First-principles data

| compound | space group | system | theory | remark | result |
|---|---|---|---|---|---|
| reaction Ti(N(CH3)2)3(Cp)* → Ti(N(CH3)2)3* + (Cp)* on Si-terminated TiSi(210) (axes b < c < a) | - | - | rev-vdW-DF2 | this method missed its lab check | Ea from the adsorbed reactant 0.66 eV; Ea,app (from the gas-phase reactant) -0.52 eV |
| Ca+Hf co-substituted Al0.75Sc0.25N in the zinc blende structure (cation site fractions: Ca 2.08%, Hf 2.08%) | - | relaxed lattice parameters and positions (zero stress), one Al34Sc12HfCaN48 SQS, no configurational averaging | HSE06 on r2SCAN+rVV10 geometries | not checked against measurements | energy relative to the wurtzite phase 119.5 meV per formula unit |
| non-crystalline RuO2 skin on Ru(0001) carrying 3.8 OH groups per nm² (native oxide of ruthenium, modelled) | - | reaction [C2H3O2]* + Hf(NMe2)4 → NMe2* + [C2H3O2]Hf(NMe2)3* (Hf(NMe2)4 = tetrakis(dimethylamido)hafnium) at a full inhibitor layer of acetic acid (bound by AcOH + OH* → C2H3O2* + H2O; 3.8 per nm²), in-plane cell area 1.57 nm², pressure of the gas 10 Pa | transition-state theory on r2SCAN+rVV10 | not checked against measurements; from a constrained structure, not a true saddle; one patch of a glass that a learned potential made; other bonds change too; the product can fall back, so it assumes a further step that takes 1 s; with estimated vibrations | log10 of the net rate per site in s⁻¹ at 150 °C, ignoring competing reactions 0.4; log10 of the net rate per site in s⁻¹ at 250 °C, ignoring competing reactions -3.1; log10 of the net rate per site in s⁻¹ at 350 °C, ignoring competing reactions -5.6 |
| monoclinic hafnium oxide | - | substitutional phosphorus impurity at the oxygen site (P_O), O site type: 3 × Hf at mean 2.08 Å, spin polarization 0 μB at q = +1 and 1 μB at q = 0 | HISS | it has rearranged away from the named sites; a lower electronic state was found; one charge is never the lowest (negative U); such values missed their lab check | classical (Franck-Condon) emission energy for radiative electron capture at charge +1 0.31 eV; vertical optical transition energy for electron ionization at q = 0 4.65 eV |
| amorphous In-Ga mixed oxide with a molar In-to-Ga ratio of 1:2 | - | Ga atom (bonded to 5 O at 1.88 to 2.08 Å), defect-free, melt-quenched sample 2 | LAK on r2SCAN geometries | such values missed their lab check; a learned potential made the glass | C_Q (e²qQ/h) of ⁷¹Ga -14.5 MHz |
| homogeneous gas reaction in which ScCl3 and SiH(CH3)3 swap ligands to yield ScHCl2 and SiCl(CH3)3 | - | - | PBE0-D3(BJ)//ωB97X-D3(BJ) | not checked against measurements | ΔH_rxn at 298 K 106.9 kJ mol⁻¹ |
| SiH3(NMe2) adsorbed on Ir(111), with a quarter layer of O in fcc hollows (2×2) | - | 0.98 intact molecules per nm² | rev-vdW-DF2 | not checked against measurements; at best metastable, as a reacted form is lower in r2SCAN+rVV10 | adsorbate binding energy Eb (more negative = stronger binding) -1.18 eV |
| gas-phase electron-impact dissociative ionization AlCl3(C2H4) + e⁻ → C2H4⁺ + AlCl3 + 2e⁻ | - | - | B2GP-PLYP-D3(BJ)//ωB97X-D3(BJ) | not checked against measurements | thermochemical onset at 0 K 10.82 eV |
| fluorite-type nickel disilicide | - | substitutional beryllium impurity at the nickel site (Be_Ni) | DFT-PBEsol | not checked against measurements | diagonal component of the isotropic elastic dipole tensor, P11 = P22 = P33 (positive for lattice expansion) 1.2 eV |
| wurtzite GaN | P63mc | O on N's site next to interstitial F, charge 0, atom: O with 3 Ga at 1.86 to 1.96 Å and 1 F at 2.22 Å, part of the defect | PBEsol ΔSCF on r2SCAN geometries | such values missed their lab check | O 1s BE shift referenced to the oxygen-on-nitrogen defect with charge +1 -1.43 eV |
| 1L-SnS (SnS-type) | - | optimized from a polar starting geometry | DFT-r2SCAN | not checked against measurements | in-plane lattice constant along armchair 4.485 Å; lattice parameter (zigzag) 3.946 Å; separation of the two outermost atomic planes 2.94 Å; polar displacement of the metal atoms along the armchair direction 0.511 Å; in-plane P_2D 385 pC/m; effective charge per metal atom averaged over the polar displacement 4.2 e |
| gas-phase ion-pair formation e⁻ + GaMe(O2CH) → GaMe⁺ + O2CH⁻ + e⁻ | - | - | B2GP-PLYP-D3(BJ)//ωB97X-D3(BJ) | not checked against measurements | thermochemical onset at 0 K 7.48 eV |
| OH-terminated wz-CoO(0001), 5.7 bridge-bonded OH per nm², a model for cobalt's native oxide | - | reaction [C4H9S]* + Hf(NMe2)4 → NMe2* + [C4H9S]Hf(NMe2)3 (Hf(NMe2)4 = tetrakis(dimethylamido)hafnium) at a full inhibitor layer of butanethiol (bound by BuSH + OH* → C4H9S* + H2O; 5.7 per nm²), less one molecule per cell,, 1.40 nm² periodic slab model | optB88-vdW//r2SCAN+rVV10 | not checked against measurements; from a constrained structure, not a true saddle; this method nearly closes the oxide's gap | ΔE‡ relative to the separated reactants 4.06 eV; activation barrier from the adsorbed state 4.83 eV |
| O-loss channel forming WO(OH)2⁻ in DEA to gaseous WO2(OH)2 | - | - | r2SCAN-D4//ωB97X-D3(BJ) | not checked against measurements | thermochemical onset at 0 K 6.52 eV |
| wz-GaN with a cation-site Lu concentration of 8.33% | - | (0001) film, +1% biaxial strain, one Ga44Lu4N48 SQS, lowest-barrier unconstrained switching path found, 48 f.u. | DFT-r2SCAN | not checked against measurements | switching barrier Eb 96.6 meV per formula unit |
| amorphous InGaZnO4 of low density (5.53 g/cm³) | - | Ga atom (bonded to 5 O; 3.87 Å from the defect) at an O vacancy holding one H (charge -1; as H on metal; the missing O was bonded to 1 In, 1 Ga and 2 Zn; nearest metals Zn at 1.9 Å, Ga at 1.9 Å, In at 2.3 Å, Zn at 2.4 Å and Ga at 3.5 Å) | HSE06 on r2SCAN geometries | such values missed their lab check; a learned potential made the glass; it may ionize in a larger cell; metals trap two of the electrons, and in HSE06 such forms are almost never as stable as charge +1; the sign means little, as η is near 1 | C_Q (e²qQ/h) of ⁷¹Ga 15.1 MHz |
| the gas-phase dissociative ionization e⁻ + HfH2Cl2 → HfHCl2 + H⁺ + 2 e⁻ | - | - | r2SCAN-D4//ωB97X-D3(BJ) | not checked against measurements | thermochemical onset at 0 K 16.81 eV |
| Cd (cadmium) | P63/mmc, No. 194 | glide on (0001) with slip vector 1/3[2-1-10] | DFT-r2SCAN | - | Burgers vector magnitude of the slip 2.962 Å |
| a-Al2O3 (7.2 OH/nm²) | - | reaction PhSH → SPh* + H* (by S-H scission; PhSH = benzenethiol), 1.11 nm² periodic slab model | r2SCAN+rVV10 | this method missed its lab check on barriers; one patch of a glass that a learned potential made; the slab has a lower form | activation barrier from the adsorbed state 0.73 eV; ΔE‡ relative to the separated reactants -0.34 eV |
| gaseous Ir(OAc)2⁺ | - | triplet, cation of: bis(acetato)iridium | ωB97X-D3(BJ) | - | ZPVE 2.817 eV |
| isolated slab with 6 metal-atom layers built from bulk ferroelectric Pca21 ZrO2 in the (001) orientation | - | polar axis along c, under -1.5% biaxial strain, 1 OH⁻ adsorbed on the positive surface and 1 H⁺ on the negative surface per 26 Å² cell | r2SCAN+rVV10 | not checked against measurements | average metal–oxygen bond distance for O bonded to 2 cations at the negatively poled surface 2.01 Å; average net Bader charge of O with 2 cation neighbors at the P− surface -1.24 e; average metal–oxygen bond distance for O bonded to 3 cations at the negatively poled surface 2.16 Å; average net Bader charge of O with 3 cation neighbors at the P− surface -1.35 e; avg. OH–cation bond length (CN 2, negative polar face) 2.19 Å; average Bader charge qB of OH bridging 2 cations on the negatively polarised face -0.69 e |
| the gas-phase dissociative ionization e⁻ + C2F5CH2OH → C2F5⁺ + CH2OH + 2 e⁻ | - | parent molecule: 2,2,3,3,3-pentafluoro-1-propanol | B2GP-PLYP-D3(BJ)//ωB97X-D3(BJ) | this method's mean absolute error is over its lab check's limit | thermochemical onset at 0 K 13.11 eV |
| Cu(C2H8N2)2⁺ (aq) | - | distorted tetrahedral, singlet, ligand bound by 4 amine N; ligand, in any protonation state: ethylenediamine | B3LYP-D4/C-PCM with no outer waters | - | d(N–H) of the most positively charged hydrogen 1.021 Å; E_ZPE 595.7 kJ mol⁻¹; copper coordination number (CN) 4 |
| HfO2 (Pca2₁) doped with Ti at 6.25% of the cation sublattice | - | (111) film, -1% biaxial strain, Hf30Ti2O64 SQS cell, homogeneous polarization switching with polar and spacer layers interchanged | r2SCAN+rVV10 | this method missed its lab check; real films switch at far lower fields | Ec (intrinsic, max. path slope, forward) 12.2 MV/cm; backward intrinsic coercive field (maximum-slope estimate from the switching path) 12.3 MV/cm |